Calculated properties

r²SCAN with spin–orbit coupling gives electrons in Bi3AsSe3 (No. 11) (remark: The undoped crystal's own electrons and holes change the coefficient by 10 μV/K or more up to 10¹⁹ per cm³ at 300 K, up to 10¹⁹ at 600 K and up to 10²⁰ at 900 K, and the second set's often at heavier doping and lower temperature too. Those values hang on the gap, and on giving electrons and holes the same relaxation time. r2SCAN usually makes a gap too narrow. HSE06 gives these bands a gap of 0.04 eV) a peak thermoelectric power factor per relaxation time at room temperature of 9.8 ×10¹⁰ W/(m K² s), a peak thermoelectric power factor per relaxation time at 600 K of 30 ×10¹⁰ W/(m K² s) and a peak thermoelectric power factor per relaxation time at 900 K of 54 ×10¹⁰ W/(m K² s).

DFT-r2SCAN gives YVOSe2 (No. 12) an atomic volume of 18.0 Å³/atom.

DFT-r2SCAN predicts that ScAlCO (P63mc) has a slope of the VB edge energy vs. temperature at room temperature in a fixed cell of 0.09 meV/K, a zero-point renormalization of the valence band maximum at fixed lattice parameters of 102 meV and a valence band edge shift at room temperature (fixed lattice) of 113 meV.

DFT-r2SCAN predicts that HoPtSb (No. 216) (at a temperature of 300 K) has a median free path of the heat carriers of 26 nm, a median group speed of heat-conducting phonon modes of 1.8 km/s and a median relaxation time of heat-carrying phonons of 14 ps.